DFT results

PBE0-D3(BJ)//ωB97X-D3(BJ) gives Co(CO)2(NO)⁻ formation by DEA to Co(CO)2(NO)(py) with loss of pyridine in the gas phase (py: pyridine) (remark: not checked against measurements) a thermochemical threshold energy at 0 K of -0.65 eV.
B2GP-PLYP-D3(BJ)//ωB97X-D3(BJ) gives the gas-phase dissociative ionization e⁻ + Hf(OMe)4(OMe2) → Hf(OMe)3(OMe2) + OCH3⁺ (rearranged) + 2 e⁻ (remark: not checked against measurements) a thermochemical threshold energy at 0 K of 12.39 eV.